Simulation summary

At the HSEsol level, Na3CuI4 (P-43m, No. 215) shows a computed E_g^dir of 3.544 eV. At the PBEsol0 level, Bi2TaPO8 (Cm, No. 8) shows a computed E_g^dir of 5.012 eV. At the DFT (PBE) level, ScGa3C3 (P63/mmc) (on the lattice of ScAl3C3) shows a computed E_g^dir of 1.586 eV. According to HSE06@PBE, Cd2ZnS3 (I-4m2, No. 119) (uniaxial strain ∥ [100]: +2%) has a computed E_g^dir of 2.218 eV. At the r2SCAN meta-GGA level, ordered Ge0.5Si2.5N4 (I-4, No. 82) shows a computed E_g^dir of 4.595 eV. According to PBE+D3(BJ), alpha-magnesium sulphate (shear strain of +1.8% between the [010] and [100] directions) has a computed E_g^dir of 5.429 eV. According to B3PW91, Ti2O3 (titanium sesquioxide) (R-3m, No. 166) (remark: doubtful: the step to a band edge, which was taken from another method's bands, may not hold here) has a computed E_g^dir of 2.437 eV. At the HSE06 hybrid DFT level, anatase (titania) (uniaxial [001] strain of +2%, laterally clamped) shows a computed E_g^dir of 3.966 eV. As measured, unstrained TiO2 (anatase, I41/amd) has a smallest direct gap of 3.5 eV.